Q: What does HSE06 give for an iron substitutional on tin in cassiterite (tin dioxide) (charge 0, spin 2, about D2h symmetry, nucleus: Sn with 6 O at 2.04 to 2.08 Å, 3.7 Å from the atom with the most spin, mean of 4 alike) (remark: the isotropic part lacks core polarization)?
A: The ¹¹⁹Sn isotropic hyperfine parameter is -8.77 MHz and the ¹¹⁹Sn dipolar hyperfine coupling T (A∥ = a_iso + 2T) is -1.48 MHz.